Calculated properties

Formula; Case; Functional; Remark; IR intensity per cell with the field normal to the surface [km/mol]
α-cristobalite SiO2(101) with 4.9 single silanols per nm²; band of the wag of CH2 bonded to C and N (one mode per cell) at the reacting site before the step O-Hf(NEtMe)(OH)2* + H2O → O-Hf(OH)3* + HNEtMe (earlier: Hf(NEtMe)4 binds at O-H and loses NEtMe as HNEtMe, then H2O replaces the grafted group's NEtMe with OH, releasing HNEtMe (twice)), 1.6 nm² cell; r2SCAN+rVV10; not checked against measurements; 4.5